DFT results

RPBE on r²SCAN geometries predicts that a single interstitial Be atom in a-Ti38B25N37 (relaxation started from the biggest holes in the network, averaged over sites) (remark: not checked against measurements; a learned potential made the glass) has a solution energy (against bulk Be) of -0.16 eV.
RPBE on rescaled r²SCAN geometries predicts that a freestanding 1.2-nm-thick (10-10)-oriented thin film of TaSi2 (space group P6222, #180) ([0001] transport at 300 K, 17-atomic-layer slab with two Si-terminated surfaces, each cleaved 0.66 Å above the underlying Si layer) (remark: not checked against measurements) has a ballistic conductance per width of 6.03 G₀/nm, a ballistic conductance per cross-sectional area of 0.387 ×10¹⁵ S/m², a ratio to the bulk's ballistic conductance per area of 1.16 and a ratio to the bulk's conductivity (at the same constant relaxation time) of 0.407.
PBE0-D3(BJ)//ωB97X-D3(BJ) predicts that SiH3Br + H2 → SiH4 + HBr (gas-phase protonolysis) has a reaction enthalpy at 298 K of 71.9 kJ/mol.
r²SCAN+rVV10//rev-vdW-DF2 predicts that loss of one H atom from adsorbed C2H5 to the surface, forming C2H4* and H*, on Al-terminated Ni2Al3(10-11) (remark: not checked against measurements) has a reaction energy (each species adsorbed separately) of -0.19 eV.